We ran RPBE//rev-vdW-DF2 on CH$_3$I/Mo(321) (remark: the same calculation in rev-vdW-DF2 missed its lab check) and found that its surface binding energy of the adsorbate, E$_b$ (negative if bound) is -0.67 eV and its formation energy taking CH$_4$(g), HI(g) and H$_2$(g) as reference states is 0.07 eV. When SiF$_4$ adsorbed on 4H-SiC(0001) with monolayer OH termination of the top Si atoms (coverage 1.02 per nm², intact) is calculated with ωB97M-V//r2SCAN+rVV10 (remark: not checked against measurements; an idealized termination), the adsorption energy, negative when adsorption is favourable is -0.31 eV. We ran r2SCAN+rVV10 on AlCl3 adsorbed on Ge(111), with one Cl on each top Ge atom (coverage 0.80 per nm², intact) (remark: not checked against measurements; counts from the monomer, though the vapour can be largely dimers) and found that its adsorption energy, negative when adsorption is favourable is -0.37 eV. When SiCl$_4$/Ir(111) is calculated with optB88-vdW//rev-vdW-DF2 (remark: the same calculation in rev-vdW-DF2 missed its lab check), the surface binding energy of the adsorbate, E$_b$ (negative if bound) is -0.59 eV and the formation energy taking HCl(g), SiH$_4$(g) and H$_2$(g) as reference states is -3.85 eV. When tBuNH2 adsorbed on bare Si(100), with buckled dimers (p(2×2)) (coverage 0.85 per nm², intact) is calculated with RPBE-D3//r2SCAN+rVV10 (remark: the same calculation in r2SCAN+rVV10 missed its lab check), the adsorption energy, negative when adsorption is favourable is -1.59 eV. We ran rev-vdW-DF2//r2SCAN+rVV10 on AlCl3 adsorbed on AlN(0001), with NH2 on three in four of the top Al atoms and NH3 on the rest (coverage 1.00 per nm², intact) (remark: not checked against measurements; the slab has an unscreened polarization field; counts from the monomer, though the vapour can be largely dimers) and found that its adsorption energy, negative when adsorption is favourable is -2.22 eV. When GaEt3 adsorbed on a free monolayer of WSe2 (coverage 0.66 per nm², intact) is calculated with r2SCAN+rVV10 (remark: not checked against measurements), the adsorption energy, negative when adsorption is favourable is -0.72 eV. When CoCl$_2$/CoAl(110) with mixed Al/Co termination is calculated with RPBE//rev-vdW-DF2 (remark: the same calculation in rev-vdW-DF2 missed its lab check), the surface binding energy of the adsorbate, E$_b$ (negative if bound) is -1.76 eV and the formation energy, ΔE$_{form}$, using solid Co, HCl gas and H$_2$ gas as references is -0.83 eV.